With PET-OMAD-S (machine-learned potential), we obtain for Li₃AsO₄ in P4̄3n ((001) plane strained biaxially by +3%, remaining dimensions unchanged) an energy difference ΔE with respect to the unstrained lattice of 8.261 meV atom⁻¹ and a mean in-plane normal stress in the tension-positive convention of 3.920 GPa.

With PET-MAD-S 1.6 (machine-learned potential), we obtain for 15R-ZnS in R3m ((0001) plane strained biaxially by +4.5%, remaining dimensions unchanged) an energy difference ΔE with respect to the unstrained lattice of 40.92 meV atom⁻¹ and a mean in-plane normal stress in the tension-positive convention of 6.740 GPa.